Relaxed structures from a DFT study of Li on Mg's site next to N on O's site in MgO (Fm-3m)

They can include metastable forms and reference structures, such as a clean host or a free molecule. Learned potentials proposed many of the starting structures, and made any amorphous part.

A periodic cell (LiMg79NO79, charge +3, net moment 1 μB), relaxed in HSE06:
160
Lattice="4.2019 8.4039 -8.4039 8.4039 8.4039 4.2019 8.4039 -8.4039 4.2019" pbc="T T T"
Mg 4.202 6.209 -6.361
O 6.274 6.401 -6.366
O 8.399 4.209 -6.298
Mg 8.438 10.53 -6.279
Mg 6.428 8.433 -6.118
O 4.213 6.357 -4.257
O 8.379 2.104 -4.199
Mg 10.404 2.051 -4.198
O 2.107 4.197 -4.194
Mg 4.198 4.194 -4.202
O 6.289 4.216 -4.213
Mg 8.393 4.202 -4.206
O 10.555 4.156 -4.199
Mg 12.605 4.376 -4.197
Mg 6.294 6.294 -4.188
O 8.393 6.311 -4.223
Mg 10.496 6.323 -4.21
O 6.275 8.417 -4.176
Mg 8.436 8.409 -4.161
O 10.498 8.408 -4.214
O 8.398 10.497 -4.201
Mg 10.507 10.505 -4.201
O 10.492 12.593 -4.204
O 12.758 1.78 -4
N 13.302 0.607 -3.598
O 12.757 0.205 -2.426
Mg 10.412 0.006 -2.159
O 8.392 0.001 -2.105
Mg 4.202 2.094 -2.101
O 6.288 2.096 -2.092
Mg 8.383 2.108 -2.101
O 10.539 2.093 -2.117
O 14.723 2.114 -2.09
O 4.185 4.197 -2.092
Mg 6.299 4.201 -2.105
O 8.405 4.197 -2.117
Mg 10.487 4.217 -2.11
O 12.613 4.227 -2.119
Mg 14.727 4.254 -2.068
O 6.292 6.301 -2.107
Mg 8.397 6.296 -2.109
O 10.504 6.3 -2.121
Mg 12.605 6.34 -2.09
O 14.7 6.314 -2.094
Mg 16.805 6.309 -2.097
O 8.399 8.4 -2.108
Mg 10.508 8.407 -2.114
O 12.602 8.41 -2.101
Mg 14.7 8.408 -2.1
O 16.793 8.406 -2.106
Mg 8.408 10.511 -2.099
O 10.504 10.506 -2.108
Mg 12.604 10.495 -2.105
O 14.7 10.497 -2.09
Mg 16.792 10.499 -2.1
Mg 10.5 12.594 -2.107
O 12.611 12.588 -2.099
Mg 14.706 12.561 -2.091
O 2.072 2.039 -2
Mg 12.584 2.269 -1.938
O 10.564 0.01 -0.059
Mg 6.337 -2.118 0.007
O 8.427 -2.107 0.001
Mg 10.521 -2.092 -0.018
Mg 4.408 -0.006 -0.001
O 6.357 -0.003 0.002
Mg 8.424 0.001 -0.007
O 4.186 2.057 0.014
Mg 6.338 2.117 0.001
O 8.42 2.099 -0.014
Mg 10.493 2.1 0.01
O 12.615 2.089 0.022
Mg 14.725 2.135 0.05
Mg 2.226 2.292 0.03
Mg 4.239 4.247 0.005
O 6.301 4.196 -0.006
Mg 8.407 4.195 -0.013
O 10.521 4.203 -0.004
Mg 12.605 4.25 0.049
O 14.692 4.209 0.011
Mg 16.805 4.203 0.008
Mg 6.305 6.302 -0.003
O 8.411 6.285 -0.02
Mg 10.5 6.292 -0.033
O 12.591 6.317 0.016
Mg 14.699 6.31 0.013
O 16.789 6.29 0.006
Mg 18.867 6.262 -0.006
Mg 8.386 8.385 -0.039
O 10.506 8.404 -0.042
Mg 12.609 8.407 -0.015
O 14.686 8.403 0.016
Mg 16.774 8.386 -0.019
O 18.838 8.386 -0.019
Mg 10.51 10.512 -0.04
O 12.588 10.498 0.02
Mg 14.693 10.501 0.004
Mg 12.603 0.008 0.167
Mg 10.462 8.39 1.929
O 8.41 8.381 2.026
Mg 6.315 -4.216 2.113
Mg 10.502 -4.18 2.091
Mg 4.209 -2.108 2.093
O 6.309 -2.102 2.098
Mg 8.418 -2.078 2.087
O 10.513 -2.093 2.092
Mg 12.605 -2.106 2.12
O 4.187 0.012 2.056
Mg 6.344 0.005 2.113
O 8.423 0.004 2.086
Mg 10.5 0.005 2.121
O 12.604 0.002 2.14
Mg 14.713 0.002 2.131
O 6.306 2.096 2.092
Mg 8.411 2.097 2.096
O 10.515 2.092 2.096
Mg 12.607 2.117 2.139
O 14.706 2.11 2.114
O 4.2 4.203 2.093
Mg 6.308 4.2 2.098
O 8.414 4.184 2.082
Mg 10.503 4.171 2.092
O 12.598 4.216 2.122
Mg 14.709 4.213 2.118
O 16.812 4.21 2.106
O 6.306 6.3 2.099
Mg 8.402 6.256 2.056
O 10.492 6.344 2.147
Mg 12.593 6.315 2.12
O 14.692 6.312 2.122
Mg 16.8 6.297 2.101
O 18.947 6.335 2.084
Mg 14.727 8.403 2.09
O 8.421 -4.253 2.156
O 12.539 8.408 2.167
Li 7.981 7.956 3.759
O 10.48 -4.169 4.214
O 8.404 -2.056 4.194
Mg 10.519 -2.061 4.208
O 12.606 -2.1 4.207
Mg 8.409 0.016 4.203
O 10.505 0.006 4.205
Mg 12.602 0.004 4.213
O 14.703 0.002 4.198
O 8.4 2.093 4.195
Mg 10.504 2.085 4.208
O 12.618 2.104 4.22
Mg 14.708 2.103 4.201
O 16.82 2.103 4.192
Mg 8.38 4.155 4.183
O 10.51 4.156 4.21
Mg 12.616 4.185 4.215
O 14.711 4.207 4.221
Mg 16.817 4.201 4.199
Mg 10.462 6.125 4.192
O 8.408 6.222 4.18
O 12.546 6.358 4.214
Mg 16.811 2.044 6.217
Mg 14.668 -0.005 6.267
O 14.745 2.088 6.342

A periodic cell (LiMg79NO79, net moment 2 μB), relaxed in HSE06:
160
Lattice="4.2019 8.4039 -8.4039 8.4039 8.4039 4.2019 8.4039 -8.4039 4.2019" pbc="T T T"
Mg 4.223 6.324 -6.297
O 6.295 6.254 -6.313
Mg 8.365 6.34 -6.307
Mg 8.381 10.484 -6.298
Li 6.301 8.404 -6.109
O 8.402 2.101 -4.204
Mg 10.498 2.101 -4.199
O 2.1 4.198 -4.197
Mg 4.205 4.207 -4.205
O 6.302 4.197 -4.198
Mg 8.401 4.208 -4.209
O 10.511 4.195 -4.206
Mg 12.606 4.209 -4.199
O 4.2 6.301 -4.201
Mg 6.3 6.324 -4.224
O 8.403 6.303 -4.207
Mg 10.499 6.305 -4.21
O 6.301 8.404 -4.152
Mg 8.38 8.405 -4.225
O 10.507 8.404 -4.2
O 8.401 10.506 -4.201
Mg 10.497 10.501 -4.207
O 10.495 12.599 -4.202
Mg 12.587 12.589 -4.198
O 12.581 14.682 -4.203
Mg 6.312 0.003 -2.103
O 8.402 0 -2.102
Mg 10.495 -0.003 -2.09
O 12.558 -0.008 -2.112
O 2.107 2.082 -2.086
Mg 4.207 2.109 -2.098
O 6.305 2.101 -2.101
Mg 8.407 2.105 -2.103
O 10.505 2.103 -2.108
Mg 12.644 2.064 -2.105
O 14.713 2.15 -2.111
O 4.201 4.204 -2.102
Mg 6.306 4.209 -2.107
O 8.408 4.204 -2.104
Mg 10.511 4.195 -2.107
O 12.604 4.205 -2.107
Mg 14.708 4.214 -2.09
O 6.304 6.299 -2.097
Mg 8.4 6.305 -2.111
O 10.504 6.3 -2.107
Mg 12.603 6.303 -2.106
O 14.704 6.308 -2.099
Mg 16.806 6.304 -2.1
O 8.406 8.404 -2.1
Mg 10.499 8.404 -2.117
O 12.606 8.404 -2.103
Mg 14.707 8.404 -2.104
O 16.804 8.404 -2.102
Mg 8.397 10.503 -2.107
O 10.502 10.505 -2.103
Mg 12.603 10.504 -2.104
O 14.705 10.5 -2.099
Mg 10.504 12.608 -2.101
O 12.598 12.596 -2.1
Mg 14.704 12.594 -2.09
Mg 6.308 -2.101 0.006
O 8.404 -2.103 0.002
Mg 10.508 -2.098 -0.004
N 2.101 0 0.022
Mg 4.295 0.043 0.034
O 6.325 0.006 -0.006
Mg 8.41 0.002 0.002
O 10.501 0 0.002
Mg 12.626 -0.001 -0.021
O 4.226 2.126 -0.002
Mg 6.32 2.12 0.004
O 8.41 2.106 -0.003
Mg 10.513 2.097 -0.007
O 12.607 2.102 -0.002
Mg 14.706 2.08 -0.02
Mg 2.143 2.195 0.033
Mg 4.219 4.22 0.003
O 6.312 4.211 -0.001
Mg 8.408 4.205 -0.003
O 10.508 4.205 0.001
Mg 12.609 4.197 -0.004
O 14.702 4.208 0.007
Mg 16.8 4.196 -0.001
Mg 6.306 6.304 -0.003
O 8.41 6.307 0.001
Mg 10.504 6.291 -0.019
O 12.599 6.309 0.004
Mg 14.702 6.302 0.005
O 16.799 6.302 0.003
Mg 18.891 6.284 0.005
Mg 8.393 8.403 -0.018
O 10.506 8.404 -0.026
Mg 12.616 8.405 -0.016
O 14.702 8.404 0.005
Mg 16.802 8.402 0
O 18.886 8.398 -0.008
Mg 20.916 8.362 0.033
Mg 10.505 10.517 -0.017
O 12.602 10.501 0.003
Mg 14.707 10.507 0.002
Mg 10.505 8.404 1.975
Mg 6.298 -4.198 2.102
O 8.408 -4.209 2.105
Mg 10.508 -4.19 2.096
O 6.304 -2.103 2.095
Mg 8.405 -2.1 2.1
O 10.505 -2.099 2.098
Mg 12.61 -2.095 2.095
O 4.248 0.008 2.09
Mg 6.313 0.003 2.112
O 8.407 0.001 2.101
Mg 10.51 0 2.095
O 12.601 0.001 2.106
Mg 14.704 0.001 2.096
O 6.311 2.107 2.1
Mg 8.407 2.101 2.1
O 10.507 2.1 2.098
Mg 12.61 2.096 2.097
O 14.705 2.108 2.109
Mg 6.299 4.199 2.102
O 8.407 4.203 2.1
Mg 10.504 4.19 2.096
O 12.599 4.208 2.107
Mg 14.702 4.2 2.1
O 16.803 4.201 2.105
O 6.303 6.306 2.101
Mg 8.399 6.297 2.104
O 10.499 6.322 2.116
Mg 12.597 6.309 2.111
O 14.698 6.309 2.109
Mg 16.805 6.299 2.104
O 18.899 6.296 2.102
O 8.424 8.398 2.116
O 12.586 8.41 2.116
O 8.439 -6.338 4.2
O 10.51 -4.178 4.194
O 8.403 -2.099 4.199
Mg 10.506 -2.093 4.199
O 12.609 -2.096 4.202
Mg 8.404 0 4.2
O 10.504 0 4.202
Mg 12.605 0.001 4.199
O 14.711 0.001 4.207
O 8.402 2.097 4.201
Mg 10.504 2.094 4.2
O 12.607 2.099 4.204
Mg 14.707 2.102 4.203
O 16.811 2.097 4.208
O 10.499 4.179 4.196
Mg 12.604 4.194 4.207
O 14.7 4.208 4.205
Mg 16.806 4.201 4.204
Mg 10.462 6.209 4.236
O 12.57 6.338 4.201
O 12.609 -4.192 6.303
Mg 14.697 -0.002 6.299
Mg 12.605 2.101 6.303
O 14.713 2.096 6.308
Mg 16.815 2.095 6.313
O 12.607 4.199 6.298

A periodic cell (LiMg79NO79, charge -1, net moment 1 μB), relaxed in HSE06:
160
Lattice="4.2019 8.4039 -8.4039 8.4039 8.4039 4.2019 8.4039 -8.4039 4.2019" pbc="T T T"
Mg 4.201 6.338 -6.307
O 6.328 6.303 -6.277
Mg 8.402 6.308 -6.3
Mg 6.27 8.401 -6.335
O 8.413 8.407 -6.295
Li 12.605 0.118 -4.201
O 8.395 2.11 -4.202
Mg 10.529 2.075 -4.202
O 2.1 4.201 -4.2
Mg 4.2 4.206 -4.203
O 6.302 4.202 -4.199
Mg 8.406 4.199 -4.202
O 10.5 4.208 -4.201
O 4.2 6.298 -4.192
Mg 6.304 6.308 -4.203
O 8.409 6.303 -4.194
Mg 10.503 6.301 -4.2
O 6.308 8.407 -4.192
Mg 8.397 8.404 -4.206
O 10.506 8.404 -4.2
O 8.403 10.506 -4.201
Mg 10.497 10.501 -4.203
O 10.502 12.595 -4.202
Mg 6.302 0.002 -2.101
O 8.393 0.003 -2.096
Mg 10.536 -0.003 -2.133
O 2.103 2.105 -2.103
Mg 4.196 2.098 -2.097
O 6.302 2.104 -2.101
Mg 8.408 2.098 -2.105
O 10.502 2.105 -2.099
Mg 12.605 2.076 -2.126
O 14.708 2.105 -2.099
O 4.201 4.202 -2.101
Mg 6.302 4.202 -2.101
O 8.403 4.202 -2.101
Mg 10.508 4.198 -2.104
O 12.606 4.208 -2.096
Mg 14.703 4.198 -2.105
O 16.805 4.201 -2.101
O 6.302 6.303 -2.101
Mg 8.405 6.302 -2.1
O 10.507 6.304 -2.101
Mg 12.607 6.301 -2.1
O 14.706 6.304 -2.104
O 8.405 8.406 -2.102
Mg 10.504 8.405 -2.099
O 12.607 8.404 -2.102
Mg 14.708 8.405 -2.101
Mg 8.403 10.509 -2.101
O 10.505 10.505 -2.103
Mg 12.605 10.501 -2.093
O 14.705 10.505 -2.102
Mg 16.812 10.503 -2.097
Mg 10.507 12.618 -2.103
O 12.605 12.594 -2.099
Mg 14.704 12.618 -2.104
O 12.605 0.01 -2.042
Mg 6.301 -2.101 0.001
O 8.396 -2.101 0.005
Mg 10.502 -2.096 -0.002
O 2.16 0.01 0
Mg 4.202 0.004 0.001
O 6.304 0.002 0.002
Mg 8.407 0 -0.007
O 10.497 0.003 0.009
Mg 12.605 0.004 0.001
Mg 2.076 2.075 0
O 4.21 2.11 0
Mg 6.302 2.105 0
O 8.403 2.102 -0.001
Mg 10.508 2.099 -0.005
O 12.605 2.11 0.008
Mg 14.702 2.098 -0.005
Mg 4.198 4.199 0
O 6.303 4.203 -0.002
Mg 8.405 4.206 0.001
O 10.504 4.201 -0.002
Mg 12.605 4.199 -0.003
O 14.707 4.202 0
Mg 16.808 4.206 -0.002
Mg 6.301 6.308 0.001
O 8.404 6.298 -0.01
Mg 10.507 6.308 0.002
O 12.613 6.303 -0.005
Mg 14.708 6.302 -0.001
O 16.798 6.298 -0.001
Mg 18.912 6.338 0
Mg 8.404 8.408 -0.001
O 10.512 8.407 -0.01
Mg 12.601 8.404 0.007
O 14.705 8.406 -0.002
Mg 16.807 8.408 -0.001
O 18.849 8.414 0
Mg 10.5 10.503 0.005
O 12.606 10.506 0.001
Mg 14.707 10.509 0
O 8.404 8.414 2.041
O 4.203 -4.203 2.101
Mg 6.305 -4.206 2.105
O 8.403 -4.196 2.096
Mg 10.5 -4.206 2.104
O 6.303 -2.1 2.104
Mg 8.402 -2.102 2.1
O 10.501 -2.1 2.101
Mg 12.604 -2.101 2.1
Mg 6.301 0.001 2.101
O 8.401 0 2.102
Mg 10.505 0.001 2.099
O 12.603 0.002 2.102
Mg 14.706 0.002 2.101
Mg 4.197 2.099 2.097
O 6.304 2.101 2.102
Mg 8.404 2.097 2.094
O 10.504 2.101 2.103
Mg 12.605 2.105 2.101
O 14.706 2.104 2.101
Mg 6.305 4.214 2.104
O 8.404 4.191 2.099
Mg 10.502 4.214 2.103
O 12.608 4.202 2.102
Mg 14.706 4.202 2.101
O 16.805 4.203 2.1
O 6.277 6.303 2.075
Mg 8.404 6.338 2.105
O 10.531 6.303 2.075
Mg 12.604 6.308 2.1
O 14.706 6.303 2.101
Mg 16.808 6.308 2.102
O 18.882 6.303 2.127
Mg 10.472 8.401 2.133
O 12.615 8.407 2.096
O 8.403 -6.249 4.202
Mg 8.403 -4.205 4.202
O 10.509 -4.196 4.201
O 8.403 -2.098 4.202
Mg 10.506 -2.102 4.2
O 12.6 -2.101 4.194
Mg 8.403 -0.002 4.202
O 10.503 0 4.2
Mg 12.612 0 4.206
O 14.701 0.003 4.192
O 8.403 2.089 4.202
Mg 10.512 2.097 4.203
O 12.606 2.102 4.201
Mg 14.71 2.098 4.207
O 16.807 2.11 4.194
Mg 8.403 4.149 4.202
O 10.506 4.191 4.202
Mg 12.604 4.206 4.203
O 14.706 4.202 4.202
Mg 16.807 4.199 4.205
N 8.403 6.29 4.202
Mg 10.5 6.338 4.202
O 12.615 6.298 4.203
Mg 12.607 -2.096 6.3
O 12.596 0.003 6.295
Mg 14.739 -0.003 6.335
O 14.704 2.105 6.3
Mg 16.807 2.075 6.328

A periodic cell (LiMg79NO79, charge +3, net moment 1 μB), relaxed in DD-r2SCAN (33.3% exact exchange):
160
Lattice="4.1658 8.3316 -8.3316 8.3316 8.3316 4.1658 8.3316 -8.3316 4.1658" pbc="T T T"
Mg 4.166 6.155 -6.308
O 6.221 6.341 -6.313
O 8.327 4.17 -6.246
Mg 8.366 10.435 -6.228
Mg 6.37 8.355 -6.067
Mg 10.319 2.03 -4.164
O 8.309 2.082 -4.165
O 10.464 4.117 -4.165
O 2.089 4.158 -4.16
Mg 4.163 4.155 -4.168
O 6.236 4.176 -4.178
Mg 8.322 4.162 -4.172
Mg 12.497 4.331 -4.162
Mg 6.241 6.236 -4.154
O 4.177 6.297 -4.222
O 8.322 6.253 -4.188
Mg 10.407 6.263 -4.175
O 10.409 8.331 -4.18
O 8.326 10.403 -4.168
Mg 10.417 10.41 -4.167
O 10.402 12.481 -4.17
O 6.223 8.341 -4.142
Mg 8.363 8.332 -4.129
O 12.642 1.763 -3.971
N 13.184 0.599 -3.568
O 12.641 0.196 -2.405
O 8.322 -0.003 -2.089
Mg 10.327 0.001 -2.142
Mg 4.167 2.073 -2.086
O 6.234 2.074 -2.076
Mg 8.312 2.086 -2.085
O 10.449 2.072 -2.1
O 14.593 2.089 -2.077
O 4.15 4.157 -2.077
Mg 6.246 4.161 -2.088
O 8.333 4.157 -2.101
Mg 10.398 4.177 -2.093
O 12.505 4.187 -2.102
Mg 14.6 4.214 -2.052
O 6.239 6.243 -2.091
Mg 8.326 6.238 -2.093
O 10.414 6.242 -2.105
Mg 12.497 6.281 -2.074
O 14.574 6.255 -2.078
Mg 16.661 6.251 -2.081
O 8.327 8.325 -2.092
Mg 10.418 8.331 -2.099
O 12.494 8.333 -2.085
Mg 14.574 8.332 -2.084
Mg 8.336 10.417 -2.083
O 10.413 10.412 -2.092
Mg 12.496 10.401 -2.089
O 14.574 10.404 -2.075
Mg 16.649 10.405 -2.084
Mg 10.411 12.482 -2.091
O 12.502 12.477 -2.084
Mg 14.58 12.45 -2.075
O 2.055 2.019 -1.986
Mg 12.476 2.244 -1.925
O 10.473 0.005 -0.06
Mg 6.283 -2.103 0.004
O 8.354 -2.093 -0.001
Mg 10.429 -2.079 -0.02
Mg 4.371 -0.009 -0.003
O 6.303 -0.007 0
Mg 8.353 -0.003 -0.009
O 4.15 2.036 0.012
Mg 6.284 2.094 -0.001
O 8.348 2.077 -0.016
Mg 10.403 2.079 0.008
O 12.507 2.067 0.019
Mg 14.598 2.112 0.047
Mg 2.205 2.268 0.025
Mg 4.202 4.206 0.003
O 6.248 4.156 -0.007
Mg 8.335 4.156 -0.015
O 10.43 4.162 -0.006
Mg 12.497 4.208 0.045
O 14.567 4.168 0.008
Mg 16.66 4.163 0.005
Mg 6.251 6.244 -0.005
O 8.339 6.228 -0.021
Mg 10.41 6.234 -0.034
O 16.645 6.232 0.003
Mg 18.705 6.204 -0.008
O 12.484 6.258 0.013
Mg 14.573 6.252 0.011
Mg 8.314 8.309 -0.041
O 10.416 8.329 -0.044
Mg 12.501 8.331 -0.017
O 14.56 8.327 0.013
Mg 16.63 8.311 -0.02
O 18.677 8.31 -0.021
Mg 10.42 10.417 -0.041
O 12.48 10.404 0.017
Mg 14.568 10.407 0.002
Mg 12.495 0.005 0.16
Mg 10.374 8.314 1.911
O 4.151 0.008 2.036
Mg 8.33 6.199 2.037
O 8.339 8.305 2.008
Mg 6.26 -4.183 2.092
O 8.349 -4.22 2.135
Mg 10.413 -4.148 2.07
Mg 4.174 -2.093 2.073
O 6.255 -2.088 2.078
Mg 8.346 -2.066 2.068
O 10.423 -2.079 2.071
Mg 12.497 -2.091 2.099
Mg 6.29 0.001 2.093
O 8.351 0 2.066
Mg 10.41 0.001 2.1
O 12.496 -0.002 2.118
Mg 14.586 -0.001 2.11
O 6.252 2.074 2.072
Mg 8.339 2.075 2.076
O 10.425 2.07 2.076
Mg 12.499 2.094 2.119
O 14.58 2.088 2.093
O 8.341 4.145 2.063
Mg 10.413 4.132 2.073
O 4.163 4.162 2.073
Mg 6.254 4.16 2.078
O 12.49 4.176 2.102
Mg 14.583 4.173 2.097
O 16.667 4.17 2.086
O 6.252 6.242 2.08
Mg 16.656 6.239 2.08
O 10.403 6.284 2.125
Mg 12.486 6.256 2.098
O 14.566 6.254 2.101
O 18.783 6.275 2.064
O 12.433 8.332 2.145
Mg 14.601 8.327 2.07
Li 7.907 7.882 3.723
Mg 8.309 4.115 4.145
O 8.336 6.167 4.143
O 10.391 -4.137 4.176
O 12.498 -2.085 4.168
O 8.332 -2.044 4.156
Mg 10.428 -2.048 4.169
Mg 8.337 0.011 4.165
O 10.415 0.002 4.166
Mg 12.494 0 4.174
O 14.577 -0.002 4.16
O 8.329 2.071 4.157
Mg 10.414 2.063 4.17
O 12.509 2.082 4.182
Mg 14.582 2.08 4.163
O 16.676 2.08 4.155
O 10.419 4.117 4.171
Mg 12.508 4.145 4.176
O 14.585 4.167 4.182
Mg 16.673 4.161 4.162
Mg 10.373 6.069 4.153
O 12.439 6.299 4.175
O 12.484 -0.002 6.242
Mg 14.542 -0.009 6.211
Mg 16.666 2.023 6.165
O 14.617 2.066 6.284

A periodic cell (LiMg79NO79, net moment 2 μB), relaxed in DD-r2SCAN (33.3% exact exchange):
160
Lattice="4.1658 8.3316 -8.3316 8.3316 8.3316 4.1658 8.3316 -8.3316 4.1658" pbc="T T T"
O 6.24 6.201 -6.259
Mg 8.293 6.285 -6.251
Mg 4.186 6.269 -6.241
Mg 8.308 10.394 -6.242
Li 6.246 8.332 -6.049
O 8.329 2.083 -4.166
Mg 10.409 2.084 -4.161
O 2.081 4.162 -4.16
Mg 4.169 4.17 -4.168
O 6.247 4.161 -4.16
Mg 8.328 4.172 -4.171
O 10.42 4.159 -4.169
Mg 12.496 4.172 -4.162
O 4.163 6.246 -4.164
O 8.33 6.248 -4.169
Mg 6.246 6.269 -4.186
Mg 10.408 6.251 -4.173
Mg 8.308 8.333 -4.188
O 10.417 8.331 -4.163
O 8.329 10.415 -4.164
Mg 10.406 10.41 -4.169
O 12.495 10.41 -4.165
O 10.405 12.491 -4.165
Mg 12.478 12.479 -4.16
O 12.473 14.556 -4.166
O 6.247 8.332 -4.113
Mg 6.257 0.003 -2.084
O 8.329 0 -2.083
Mg 10.404 -0.003 -2.07
O 12.451 -0.008 -2.093
Mg 12.534 2.046 -2.085
O 2.089 2.063 -2.066
Mg 4.171 2.09 -2.079
O 6.25 2.083 -2.081
Mg 8.334 2.086 -2.084
O 10.415 2.084 -2.089
O 14.586 2.131 -2.093
O 4.164 4.167 -2.082
Mg 6.251 4.173 -2.088
O 8.335 4.167 -2.085
Mg 10.42 4.159 -2.087
O 12.496 4.168 -2.087
Mg 14.581 4.178 -2.07
O 6.249 6.245 -2.077
O 10.413 6.246 -2.088
Mg 12.495 6.248 -2.087
Mg 16.661 6.25 -2.081
Mg 8.327 6.251 -2.092
O 14.577 6.254 -2.079
O 8.334 8.332 -2.08
Mg 10.408 8.331 -2.098
O 12.497 8.331 -2.084
Mg 14.58 8.331 -2.084
O 16.659 8.332 -2.082
Mg 8.325 10.412 -2.088
O 10.411 10.415 -2.084
Mg 12.494 10.413 -2.084
O 14.578 10.409 -2.079
Mg 16.662 10.414 -2.081
Mg 10.413 12.499 -2.082
O 12.49 12.487 -2.081
Mg 14.577 12.485 -2.069
Mg 6.253 -2.084 0.008
O 8.331 -2.086 0.003
Mg 10.417 -2.08 -0.002
N 2.082 0 0.026
Mg 4.265 0.042 0.035
O 6.273 0.006 -0.005
Mg 8.338 0.002 0.003
O 10.411 0 0.003
Mg 12.517 -0.001 -0.02
O 4.189 2.107 -0.001
Mg 6.266 2.102 0.005
O 8.338 2.088 -0.002
Mg 10.422 2.079 -0.006
O 12.498 2.083 0
Mg 14.579 2.062 -0.019
Mg 2.123 2.184 0.034
Mg 4.183 4.184 0.004
O 6.258 4.174 0
Mg 8.335 4.169 -0.002
O 10.417 4.169 0.002
Mg 12.5 4.161 -0.003
O 14.575 4.172 0.008
Mg 16.655 4.159 0
Mg 10.413 6.236 -0.017
Mg 14.576 6.247 0.006
O 16.654 6.247 0.004
Mg 18.727 6.23 0.006
Mg 6.251 6.25 -0.001
O 8.337 6.253 0.003
O 12.49 6.254 0.005
Mg 8.32 8.331 -0.016
O 10.415 8.332 -0.026
Mg 12.507 8.333 -0.015
O 14.575 8.332 0.006
Mg 16.657 8.33 0.001
O 18.721 8.326 -0.006
Mg 20.728 8.29 0.034
Mg 10.414 10.427 -0.015
O 12.493 10.41 0.004
Mg 14.58 10.417 0.003
Mg 10.414 8.332 1.954
Mg 6.244 -4.162 2.085
O 8.336 -4.173 2.089
Mg 10.417 -4.154 2.078
O 6.25 -2.085 2.079
Mg 8.332 -2.082 2.084
O 10.414 -2.081 2.081
Mg 12.501 -2.077 2.079
O 4.211 0.007 2.072
Mg 6.259 0.002 2.096
O 8.335 0 2.084
Mg 10.419 0 2.078
O 12.493 0.001 2.089
Mg 14.578 0.001 2.08
O 6.257 2.089 2.083
Mg 8.334 2.082 2.083
O 10.416 2.081 2.081
Mg 12.501 2.078 2.081
O 14.579 2.089 2.092
Mg 6.244 4.162 2.085
O 8.334 4.166 2.083
Mg 10.414 4.154 2.078
O 12.49 4.172 2.09
Mg 14.576 4.163 2.083
O 16.658 4.164 2.088
Mg 8.326 6.243 2.087
Mg 16.66 6.245 2.088
O 18.736 6.242 2.085
O 6.248 6.251 2.085
O 10.408 6.268 2.1
Mg 12.489 6.254 2.094
O 14.571 6.254 2.092
O 8.351 8.326 2.1
O 12.477 8.338 2.101
O 8.366 -6.283 4.165
O 10.419 -4.14 4.16
O 8.33 -2.082 4.164
Mg 10.416 -2.075 4.164
O 12.5 -2.077 4.167
Mg 8.331 0 4.165
O 10.413 0 4.167
Mg 12.496 0.001 4.164
O 14.584 0.001 4.172
Mg 10.414 2.075 4.165
O 12.498 2.081 4.169
Mg 14.58 2.084 4.168
O 16.667 2.079 4.173
O 10.408 4.14 4.161
Mg 12.497 4.159 4.172
O 14.574 4.171 4.17
Mg 16.661 4.165 4.169
Mg 10.372 6.147 4.2
O 12.461 6.283 4.166
O 12.5 -4.156 6.25
Mg 14.57 -0.002 6.245
O 12.498 4.163 6.245
O 14.586 2.078 6.255
Mg 16.669 2.077 6.26
